| Compound | Space group | Case | Method | Remark | Result |
|---|---|---|---|---|---|
| NH2 adsorbed on (111)-oriented rhodium after prior adsorption of 1.3 C₅H₅ groups per nm² | - | cell cross-section 1.57 nm^2 | rev-vdW-DF2 | this method missed its lab check on clean surfaces; the clean surface's cell may differ in width | change in adsorption energy from the clean surface (positive if weaker) 0.09 eV |
| 3C-silicon carbide | - | Er substituting for Si (Er_Si), defect charge of -1 | r2SCAN + T-matrix | not checked against measurements; the defect's scattering is probably a little low; a weak resonance can come from the cell's size | resonant phonon-scattering frequency 3.3 THz |
| PtCl2(CO)2 on the Si-terminated PtSi(011) surface (axes b < a < c) | - | - | detailed balance with unit sticking on rev-vdW-DF2 | this method missed its lab check on binding energies; a pose with a barely broken bond is lower; some starts fell apart, so it may be short-lived | log10 of the desorption rate constant in s⁻¹ (200 °C) -1.2; log10 of the desorption rate constant in s⁻¹ (300 °C) 1.9; log10 of the desorption rate constant in s⁻¹ (400 °C) 4.1 |
| α-quartz silica | - | As substituting for Si (As_Si), charge 0, spin 1/2, about C2 symmetry, nucleus: Si with 4 O at 1.60 to 1.62 Å, 4.55 Å from the atom with the most spin, mean of 2 alike | HSE06 | this charge is never the stable one | net spin on the atom (in its Voronoi cell) 0.000 electrons |
| a-In–Ga–Zn–O with cation ratio In:Ga:Zn = 2:3:1 | - | O atom (bonded to 1 In, 2 Ga and 1 Zn; 3.49 Å from the defect) at interstitial H (charge +1; as a hydroxyl; nearest metals Ga at 2.4 Å, Ga at 2.5 Å, Ga at 2.8 Å, Ga at 2.8 Å and In at 3.2 Å) | r²SCAN | not checked against measurements; a learned potential made the glass; without the cell's charged background, about 0.2 eV higher per unit of positive charge; with the core hole its sign may differ | initial-state O 1s binding-energy shift (relative to its element's mean in the defect-free film) 0.48 eV; initial-state O 1s binding-energy shift (relative to the same atom without the defect) 0.07 eV |
| substitutional defect Ni_Se in an unsupported InSe sheet one monolayer thick | - | - | rev-vdW-DF2 | the same atoms are lower as another defect; such values missed their lab check | transition level above valence band (+1/0) -0.22 eV; transition level below conduction band (+1/0) 1.68 eV; transition level relative to the vacuum level (+1/0) -6.37 eV; transition level above valence band (0/-1) 1.85 eV; transition level below conduction band (0/-1) -0.39 eV; transition level relative to the vacuum level (0/-1) -4.30 eV |
| an isolated pair of neutral Te and Ba atoms | - | lowest electronic state found, relative to the separate atoms | scalar-relativistic CCSD(T) | not checked against measurements | interaction energy (0.4 Å apart) 7205.9 eV; interaction energy (0.45 Å apart) 5166.6 eV; interaction energy (0.5 Å apart) 3793.9 eV; interaction energy (0.6 Å apart) 2096.6 eV; interaction energy (0.7 Å apart) 1266.0 eV; interaction energy (0.8 Å apart) 808.6 eV |
| (0001) face of beta-Si3N4 carrying 6.0 NH2 sites and 6.0 NH sites per nm² | - | band of the scissor of NH2 bonded to Si (3 modes per cell) at the reacting site before the step N-H* + Si(nPr)Cl3 → N-Si(nPr)Cl2* + HCl, supercell cross-section 1.5 nm² | rev-vdW-DF2 | not checked against measurements | infrared intensity (per cell, field normal to the surface) 83 km/mol |
| gas-phase bond cleavage of the TaCl cation yielding Ta + Cl⁺ | - | - | ωB97M-V//ωB97X-D3(BJ) | not checked against measurements; includes a large, rough spin-orbit shift; an atom's spin-orbit lowering may be too small | dissociation energy at 0 K 9.66 eV |
| β-Ga2O3 | C2/m | P on O's site, in its lowest form at each charge | r²SCAN | not checked against measurements | lowest principal value of the elastic dipole (positive if it expands the crystal) (charge +1, Fermi level at the valence band top) 7.3 eV; middle principal value of the elastic dipole (positive if it expands the crystal) (charge +1, Fermi level at the valence band top) 20.8 eV; highest principal value of the elastic dipole (positive if it expands the crystal) (charge +1, Fermi level at the valence band top) 22.2 eV |
| adlayer of RuCp on Ru(0001) | - | cell cross-section 1.59 nm^2 | optB88-vdW//rev-vdW-DF2 | not checked against measurements | mean formation energy per adsorbate (0.6 per nm², against Ru(s), CH4(g) and H2(g)) 4.88 eV; mean formation energy per adsorbate (1.3 per nm², against Ru(s), CH4(g) and H2(g)) 4.92 eV; mean formation energy per adsorbate (1.9 per nm², against Ru(s), CH4(g) and H2(g)) 4.90 eV; mean formation energy per adsorbate (2.5 per nm², against Ru(s), CH4(g) and H2(g)) 4.90 eV; mean formation energy per adsorbate (3.1 per nm², against Ru(s), CH4(g) and H2(g)) 5.05 eV; mean formation energy per adsorbate (3.8 per nm², against Ru(s), CH4(g) and H2(g)) 5.08 eV |
| a 4-atom Sb cluster on monolayer MoS2 | - | lowest flat-lying form | r2SCAN+rVV10 | - | shortest Sb-Sb distance within the cluster 2.77 Å; shortest distance to a surface S atom 3.57 Å; net Bader charge on the cluster 0.18 e; net Hirshfeld spin moment on the cluster 0.0 μB; adhesion energy against the free cluster frozen in this shape (positive if bound) 0.71 eV |